[vdW-DF-cx] Cu-In-Sn compound CuInSn in R-3m, #166, (11-20)-oriented surface, 8.9 Å film: E_vac − EF = 4.1 eV
[r²SCAN] manganese aluminum(101) surface in I41/amd, #141, 6.6 Å film: E_vac − EF = 4.0 eV